| compound | space group | theory | remark | alloy formation enthalpy from the Pmm2 parent compounds Pb2STe and Pb2SSe [meV/atom] |
|---|---|---|---|---|
| Pb4S2TeSe | #42 | revPBE | doubtful: it includes the strain energy of another functional's geometry | 6.275 |